## low-density amorphous structure of InGaZnO4 at 5.53 grams per cubic centimetre, O atom (bonded to 1 In, 1 Ga and 2 Zn; to 1 In, 2 Ga and 2 Zn without the defect; 3.99 Å from the defect) at an O vacancy (charge +2; the missing O was bonded to 3 In; nearest metals In at 2.3 Å, In at 2.4 Å, In at 3.0 Å, Ga at 3.5 Å and In at 3.6 Å)
r2SCAN results
remark: not checked against measurements; a learned potential made the glass; includes a lasting rearrangement of the glass; without the cell's charged background, about 0.2 eV higher per unit of positive charge; with the core hole its sign may differ
O 1s binding energy shift without final-state effects, relative to the O average in the defect-free film: 0.06 eV
initial-state chemical shift of the O 1s XPS binding energy from the same atom's defect-free value: -0.07 eV